Calculated properties

ordered Ga0.5Al0.5As0.5P0.5 (Pmm2, orthorhombic), at 4.5 GPa; GW (G0W0@PBE); computed direct band gap: 2.057 eV